{"formula": "CuAu(101)/zinc blende-structured SiC(110) interface", "xc": "r2SCAN+rVV10", "remark": "this method failed its lab check", "interfacial work of separation [J/m²]": 2.30, "min(W_sep, 2γ_metal) [J/m²]": 2.30, "θ_c [°]": 51}
{"formula": "P63/mmc Ti2InN(0001) on Pmn21 Cu3PSe4(110)", "xc": "r2SCAN+rVV10", "remark": "this method failed a lab check: work of separation", "interfacial work of separation [J/m²]": 3.85}
{"formula": "Sr2Ge(010) [Pnma]/SrSi6N8(010) [Imm2]", "xc": "r2SCAN+rVV10", "interfacial work of separation [J/m²]": 1.57, "shortest interatomic distance across the interface [angstrom]": 2.03, "interface dipole potential [eV]": -1.90}
{"formula": "TaN(10-10) [P-6m2]/Fe3Al2Si3(001) [P-1]", "xc": "r2SCAN+rVV10", "remark": "this method failed a lab check: work of separation", "interfacial work of separation [J/m²]": 2.30}
{"formula": "Cmcm VB(111) on Pnma HfSi(210)", "xc": "r2SCAN+rVV10", "interfacial work of separation [J/m²]": 3.46, "shortest interatomic distance across the interface [angstrom]": 2.06, "junction contact potential [eV]": 0.53}
{"formula": "Sr2Si(001) [Pnma]/GeTe(100) [Fm-3m]", "xc": "r2SCAN+rVV10", "interfacial work of separation [J/m²]": 1.21, "shortest interatomic distance across the interface [angstrom]": 2.41, "interface dipole potential [eV]": -1.75}
{"formula": "F-43m TiCoSb(110) on Pnma LaYO3(100)", "xc": "r2SCAN+rVV10", "interfacial work of separation [J/m²]": 2.15, "shortest interatomic distance across the interface [angstrom]": 1.88, "interface dipole potential [eV]": 1.50}
{"formula": "I-42d CuAlTe2(110) on Pm-3m SrZrO3(110)", "xc": "r2SCAN+rVV10", "interfacial work of separation [J/m²]": 1.41, "shortest interatomic distance across the interface [angstrom]": 1.76, "interface dipole potential [eV]": 1.40}
{"formula": "Ti2AlN(0001) [P6_3/mmc]/TiO2(101) [I4_1/amd]", "xc": "r2SCAN+rVV10", "remark": "this method failed a lab check: work of separation", "interfacial work of separation [J/m²]": 3.15}
{"formula": "LaSe(100) [Fm-3m]/LaSb(100) [Fm-3m]", "xc": "r2SCAN+rVV10", "interfacial work of separation [J/m²]": 0.80, "shortest interatomic distance across the interface [angstrom]": 3.23, "junction contact potential [eV]": -1.42}
{"formula": "Rh(001) on VB(101) (CrB structure)", "xc": "r2SCAN+rVV10", "remark": "this method failed its lab check", "interfacial work of separation [J/m²]": 5.28, "min(W_sep, 2γ_metal) [J/m²]": 5.28, "θ_c [°]": 44}
{"formula": "Nb3Pt(100) [Pm-3n]/NbSb2(20-1) [C2/m]", "xc": "r2SCAN+rVV10", "interfacial work of separation [J/m²]": 2.87, "shortest interatomic distance across the interface [angstrom]": 2.70, "junction contact potential [eV]": -0.39}